Within HSE06, OsTiBiO₆ (space group R3) is found to have a ΔE_f of -1.65 eV atom⁻¹.